## MgSc2InN in P4/mmm, neutral Mg-on-Sc antisite defect, calculated in a cell of 30 atoms
DFT-PBEsol results
N(E) within ~0.4 eV of EF: 0.313 states/eV per atom

## Ti2Mo3Si4 in P21/c, In atom occupying a Si lattice site (next to 4 Mo, 1 Si and 4 Ti), 1 in every 16 substituted
DFT-r2SCAN results
N(E) within ~0.4 eV of EF: 0.654 states/eV per atom

## ordered TiTa2.5Nb0.5 in I4/mmm, neutral Nb-on-Ti antisite defect, calculated in a cell of 32 atoms
DFT-PBEsol results
N(E) within ~0.4 eV of EF: 1.447 states/eV per atom

## Hf2TaSSe5, neutral S-on-Se antisite defect (site 2 of 5) in a sheet, calculated in a cell of 27 atoms
BEEF-vdW results
remark: doubtful
N(E) within ~0.4 eV of EF: 0.395 states/eV per atom

## Chevrel-type Mo6CdS8, O atom occupying a S lattice site (next to 1 Cd and 3 Mo), 1 in every 16 substituted
r²SCAN+D3(BJ) results
N(E) within ~0.4 eV of EF: 0.525 states/eV per atom

## CoPt4Ni4 in I4/mmm, Fe atom occupying a Ni lattice site, 1 in every 12 substituted
HSE12 results
remark: doubtful: the cells may be in different spin or electronic states, so their differences needn't come from the stated change
N(E) within ~0.4 eV of EF: 0.346 states/eV per atom
near-EF spin polarization: -19.86 %
cell spin magnetic moment: 25.75 μ_B

## Ag2IrF6 in P-31m
DFT-PBEsol results
N(E) within ~0.4 eV of EF: 0.616 states/eV per atom
near-EF spin polarization: -46.60 %
maximum atom-resolved spin moment: 0.522 μ_B

## Nb3Cr5N4 in P4mm
DFT-r2SCAN results
remark: doubtful
N(E) within ~0.4 eV of EF: 0.317 states/eV per atom
near-EF spin polarization: -12.25 %
maximum atom-resolved spin moment: 2.500 μ_B

## Sr3Si5 in P31m, As atom occupying a Si lattice site (8-fold site), 1 in every 15 substituted
DFT-HSE06 results
N(E) within ~0.4 eV of EF: 0.280 states/eV per atom

## Pt2Sn3 in P63/mmc, Ge atom occupying a Pt lattice site, dopant: Ge, 25%
DFT-r2SCAN results
N(E) within ~0.4 eV of EF: 0.384 states/eV per atom

## ordered HfTaS0.5Se3.5 in P3m1, Sc atom occupying a Ta lattice site (next to 3 S and 3 Se), 1 in every 6 substituted
DFT-r2SCAN results
N(E) within ~0.4 eV of EF: 0.316 states/eV per atom

## Ti2SiN in P63/mmc
vdW-DF2 results
N(E) within ~0.4 eV of EF: 0.462 states/eV per atom